First-principles data

Within hybrid DFT (HSE06), rhombohedral intermetallic Pt₃Ag₂ [R-3m, rhombohedral] is found to have a density of states within about 0.2 eV of the Fermi energy of 0.536 states/eV per atom. The (100) surface of CoPd3Ni4 [I4/mmm] (3.7 Å film) was studied in DFT (PBEsol), where its density of states within about 0.2 eV of the Fermi energy equals 1.508 states/eV per atom, its spin polarisation in the vicinity of the Fermi level equals -79.06 % and its maximum site-projected spin moment equals 2.048 μ_B.